{"formula": "C49 zirconium disilicide", "xc": "hybrid DFT (HSE06)", "remark": "not checked against measurements", "Fermi surface area summed over both spins [Å⁻²]": 12.7, "mean Fermi velocity [×10⁵ m/s]": 7.64, "density of states at the Fermi level [states/(eV atom)]": 0.185}
{"formula": "bare monoclinic HfO2(-111)", "case": "F atom (in F5Mo; bonded to Mo, and to Hf of the surface; one of 2 alike) of reacted MoF6 (split into F5Mo (on Hf and O) and F (on Hf)), coverage 0.76 per nm²", "xc": "HSE06 ΔSCF on r2SCAN+rVV10 geometries", "remark": "its lab check passed, but had no case like this; other products may be lower", "core-level F 1s binding energy (from the vacuum level of the adsorbate-free surface, calibrated to one measured line) [eV]": 690.69}